Calculations on AgHgScI6 (P312, No. 149) with r²SCAN+rVV10 yield an electron effective mass of 0.25 m_e.
With HSE06 with spin-orbit coupling where it matters, we obtain for Zn3In2O6 (R3m, No. 160) an electron effective mass of 0.25 m_e.
Calculations on LiMg4Sb3 (R-3m, No. 166) with DFT (r2SCAN) yield an electron effective mass of 0.30 m_e.
With DFT (r2SCAN), we obtain for RaCd2As2 (I4/mmm) an electron effective mass of 0.19 m_e.
Calculations on Ac2ThO4Te (P4/mmm) with DFT (r2SCAN) yield an electron effective mass of 0.60 m_e.
With r²SCAN, without spin-orbit coupling, we obtain for NaBa2AgH6 (P4/mmm, No. 123) an electron effective mass of 0.53 m_e.
Calculations on Li2GeTeO6 (R3, No. 146) with DFT (r2SCAN) yield an electron effective mass of 0.55 m_e.
With r²SCAN+rVV10, we obtain for Rb2NaTlI6 (Fm-3m) an electron effective mass of 0.19 m_e.
With DFT (r2SCAN), we obtain for Cu3Ga7S12 (P-4) an electron effective mass of 0.25 m_e.
Calculations on Rb2Sn2O3 (C2/c, No. 15) with r²SCAN+rVV10 yield an electron effective mass of 0.36 m_e.
With DFT (r2SCAN), we obtain for Tl2Ca2O3 (R-3m, No. 166) an electron effective mass of 0.68 m_e.
Calculations on Mn2SbBr (R-3m) with r²SCAN+rVV10 yield an electron effective mass of 0.42 m_e.
With r²SCAN+D4, we obtain for CuHgSeCl (Pbam, No. 55) an electron effective mass of 0.36 m_e.
Calculations on half-Heusler HfRhSb (F-43m, No. 216) with DFT (r2SCAN) yield an electron effective mass of 1.29 m_e.
Calculations on CaB2C4 (Amm2, No. 38) with DFT (r2SCAN) yield an electron effective mass of 0.08 m_e.
Calculations on K2AgSbS3 (P213, No. 198) with DFT (r2SCAN) yield an electron effective mass of 1.54 m_e.
Calculations on SrCdO2 (R-3m, No. 166) with DFT (r2SCAN) yield an electron effective mass of 0.30 m_e.
With DFT (r2SCAN), we obtain for TlHS (P21, No. 4) an electron effective mass of 0.47 m_e.
Calculations on CsTaS3 (P63mc) with r²SCAN+rVV10 yield an electron effective mass of 1.65 m_e.
With DFT (r2SCAN), we obtain for CaMnAsH (R-3m, No. 166) an electron effective mass of 1.49 m_e.
Calculations on AlGeTe3 (P-1, No. 2) with r²SCAN+D4 yield an electron effective mass of 0.38 m_e.
With DFT (r2SCAN), we obtain for ZnIn2Se4 (Amm2, No. 38) an electron effective mass of 0.14 m_e.
Calculations on Cu4SI2 (P-3m1, No. 164) with r²SCAN+D4 yield an electron effective mass of 0.15 m_e.
Calculations on Cu2WSe4 (I-42m) with DFT (r2SCAN) yield an electron effective mass of 1.35 m_e.
Calculations on BaCd2As2 (I4/mmm, No. 139) with DFT (r2SCAN) yield an electron effective mass of 0.30 m_e.
With DFT (r2SCAN), we obtain for Aurivillius-phase BaBi2Nb2O9 an electron effective mass of 0.47 m_e.
With DFT (r2SCAN), we obtain for SrAgP (P63/mmc, No. 194) an electron effective mass of 0.53 m_e.
With r²SCAN+rVV10, we obtain for Tl2CaO2 (R-3m) an electron effective mass of 0.79 m_e.
With DFT (r2SCAN), we obtain for BaAg2S2 (P-3m1, No. 164) an electron effective mass of 0.23 m_e.
Calculations on Ac3GaO6 (P21/c, No. 14) with DFT (r2SCAN) yield an electron effective mass of 0.34 m_e.
With r²SCAN+rVV10, we obtain for CaTiN2 (P63/mmc, No. 194) an electron effective mass of 0.38 m_e.
With DFT (r2SCAN), we obtain for HgWO4 (P2/c, No. 13) an electron effective mass of 1.07 m_e.